Calculated properties

1. ordered Co$_2$Al$_2$Si$_{0.5}$Ge$_{0.5}$ (C2/m): DFT-LDA (remark: doubtful: it includes the strain energy of another functional's geometry) ΔH$_{mix}$ relative to Co$_2$Al$_2$Si (P-3m1) and Co$_2$Al$_2$Ge (P-3m1) 1.069 meV atom⁻¹